DFT results

- ordered Al2Sn0.5Si0.5Se (I-4, No. 82): r2SCAN+D3(BJ) direction-averaged optical dielectric constant 9.975, zero-frequency electronic refractive index (directional average) 3.158
- WNiB (Cmcm, No. 63): r2SCAN volume per atom 10.4 Å³ per atom
- VSiC2 (Pmn21, No. 31), at the lattice parameters of WSiC2: r2SCAN calculated band gap 0.00 eV
- ordered Mg0.4Cd0.2Zn0.4S (I-4m2, No. 119), ε_biax = -1.5% in the (001) plane: LDA volume per atom 21.1 Å³ per atom